Formula & Case & Functional & Remark & Result \\
\hline
underdense amorphous InGaZnO4 of density 4.75 g/cm³ & O atom (bonded to 1 In and 2 Ga; 3.76 Å from the defect) at an O vacancy (charge +2; the missing O was bonded to 1 In, 1 Ga and 1 Zn; nearest metals Zn at 2.0 Å, In at 2.3 Å, Ga at 2.9 Å, Zn at 3.2 Å and Ga at 3.3 Å) & LAK on r2SCAN geometries & such values missed their lab check; a learned potential made the glass & ¹⁷O C_Q 4.01 MHz \\
amorphous In-Ga-Zn oxide (In:Ga:Zn = 2:1:1) & O atom (bonded to 1 In and 2 Ga; 3.60 Å from the defect) at interstitial H (charge +1; as a hydroxyl; nearest metals Ga at 2.5 Å, In at 2.6 Å, In at 2.6 Å, Zn at 2.8 Å and In at 2.9 Å) & HSE06 on r2SCAN geometries & such values missed their lab check; a learned potential made the glass & ¹⁷O C_Q 5.16 MHz \\
amorphous In-Ga-Zn oxide (In:Ga:Zn = 4:1:1) & O atom (bonded to 3 In; 2.89 Å from the defect) at an O vacancy (charge +2; the missing O was bonded to 4 In; nearest metals In at 2.3 Å, In at 2.3 Å, In at 2.5 Å, In at 2.6 Å and Ga at 3.7 Å) & r²SCAN & such values missed their lab check; a learned potential made the glass & ¹⁷O C_Q 5.39 MHz; electric field gradient asymmetry parameter 0.75 \\
amorphous form of Ga2O3 & O atom (bonded to 4 Ga at 1.87 to 2.32 Å), defect-free, quenched sample 4 & r²SCAN & such values missed their lab check; a learned potential made the glass & ¹⁷O C_Q 3.70 MHz; electric field gradient asymmetry parameter 0.89 \\
amorphous In-Ga-Zn oxide (In:Ga:Zn = 1:3:2) & O atom (neighbours Ga at 1.85 Å (which has 4 O), Ga at 1.90 Å (4 O), Zn at 2.19 Å (5 O), Ga at 2.26 Å (5 O); 3.11 Å from the defect) at an O vacancy holding one H (charge -1; as H on metal; the missing O was bonded to 1 Ga and 3 Zn; nearest metals Ga at 1.6 Å, Zn at 1.6 Å, Ga at 2.0 Å, Ga at 3.2 Å and Ga at 3.3 Å) & HSE06 on r2SCAN geometries & such values missed their lab check; a learned potential made the glass; it may ionize in a larger cell; metals trap two of the electrons, and in HSE06 such forms are almost never as stable as charge +1 & ¹⁷O C_Q 4.48 MHz; electric field gradient asymmetry parameter 0.74 \\